[transition-state theory on r2SCAN+rVV10 (no better than guessing on published processes)] clean C54 TiSi2(001) versus amorphous SiO2 with 4.1 OH groups per nm², initial uptake of HfCl4 after the inhibitor butylphosphonic acid (100 Pa; a layer with a one-molecule gap in each cell wherever it stays), precursor at 10 Pa (remark: this method missed its lab check on sticking probabilities; first steps on ideal surfaces, not a film's selectivity; one patch of a glass that a learned potential made; the slab has a lower form; this approach missed its lab check on selectivity; uptake on SiO2 may be too high; uptake on TiSi2(001) is rough): log10(rate on TiSi2(001) / rate on SiO2) at 150 °C = 0.0